O-vacancy defect near the interface of an amorphous HfO2 film on amorphous InGaZnO4, z = 6.3 Å into a-InGaZnO4 (z = 0 at interface 1), bonding neighbors: 2 Ga, 1 In by HSE06 (remark: one site in one model; this method missed its lab check) -> Fermi contact coupling of 69Ga at the atom carrying the most spin, charge state +1 1910.2 MHz